First-principles data

Within DFT-PBEsol, ZrTi$_2$HfO$_8$ (No. 47) is found to have a ρ$_{calc}$ of 5.949 g cm⁻³, a mean nearest-neighbor separation of 1.986 Å, a unit-cell edge length a of 3.100 Å, a unit-cell parameter b of 6.638 Å, a cell parameter along the c axis of 6.694 Å and a mean distance d$_{avg}$ of the 6 nearest atoms from the Zr site of 2.075 Å.